First-principles data

With r2SCAN+rVV10, we obtain for triclinic S3SeVY [P-1, No. 2] a field gradient Vzz (Se) of -3.46 ×10²¹ V/m² and a field gradient's asymmetry (Se) of 0.09.